crystal  system  functional  result
hydroxylated Al₂O₃(0001) of the α phase, with 15.3 bridging OH groups per nm²  reaction O-H* + SiMe(NMe2)3 → O-SiMe(NMe2)2* + HNMe2 (first ligand exchange), cell area 1.37 nm²  r²SCAN+rVV10  d_Si–O (newly formed bond, final state) 1.64 angstrom
hydroxylated α-cristobalite SiO₂(101) (single silanols, 4.9 OH/nm²)  reaction O-SiHMe2* + H2O → O-SiMe2(OH)* + H2 (co-reactant's ligand exchange; following O-H* + SiH2Me2 → O-SiHMe2* + H2; the grafted Si is bonded to one O of the surface), cell area 1.63 nm²  r²SCAN+rVV10  d_Si–O (newly formed bond, final state) 1.66 angstrom; d_H–O (newly formed bond, final state) 0.98 angstrom